DFT results

MACE-MPA-0 (machine-learned potential) run on ordered Zr2CTe0.5Se0.5 (P-6m2) finished: Hill shear modulus = 86.63 GPa, modulus of elasticity (Hill average) = 218.0 GPa, elastic stiffness c11 = 253.2 GPa, elastic stiffness c12 = 83.85 GPa, elastic stiffness c13 = 105.0 GPa, elastic stiffness c33 = 260.5 GPa
GAM run on Ba2AuSb (Fm-3m) finished: formation energy from the elements = -0.70 eV/atom
OFR2 run on CaFeCoSiP (Imm2) finished: average DOS within approximately ±0.4 eV of the Fermi level = 0.478 states/eV per atom
LDA run on RuSF (P3m1) finished: formation energy from the elements = -1.12 eV/atom
r²SCAN run on LaPt2Cu (Cmmm) finished: average DOS within approximately ±0.4 eV of the Fermi level = 0.236 states/eV per atom, maximum zone-centre vibrational frequency of the computational cell = 170.0 cm^-1
HSE06 run on Co4Rh (I4/m) finished: mean atomic volume = 12.2 Å^3/atom
MS2 run on RbLi2SbBr6 (R-3), -1.6% biaxial strain in the (0001) plane finished: mean atomic volume = 33.6 Å^3/atom
evGW0@PBEsol run on MgZnCd2Te4 (Cm) finished: calculated band gap E_g = 1.91 eV
PBEsol run on Mg2Rh6C (Fm-3m) finished: average DOS within approximately ±0.2 eV of the Fermi level = 0.696 states/eV per atom, Hill shear modulus = 99.20 GPa, modulus of elasticity (Hill average) = 258.1 GPa, elastic stiffness c11 = 316.2 GPa, elastic stiffness c12 = 166.3 GPa, elastic stiffness c44 = 119.7 GPa
PBEsol run on Cd3Zn4Se7 (R3m) (remark: without LO-TO splitting) finished: highest Γ-point phonon frequency = 236 cm^-1
PBEsol run on ordered CsBr0.75I0.25 (Cmmm) finished: formation energy from the elements = -1.85 eV/atom
HSE06 run on Ta2W3Ru4 (P-3m1), on the lattice of Ta2W3Mo4 (remark: doubtful) finished: average DOS within approximately ±0.2 eV of the Fermi level = 0.693 states/eV per atom
HSE06 run on CaBi2SnO6 (R3) finished: bulk modulus = 60 GPa
SOGGA run on CoNiZn2 (P4/mmm) finished: average DOS within approximately ±0.2 eV of the Fermi level = 0.655 states/eV per atom, average band velocity magnitude at E_F = 2.732 10⁵ m/s
r²SCAN run on ordered Ba0.5Sr0.5ZnOS (P3m1) finished: CBM effective mass = 0.27 m_e
PBEsol run on TiRh2 (P63/mmc) finished: room-temperature resistivity = 26.8 μΩ·cm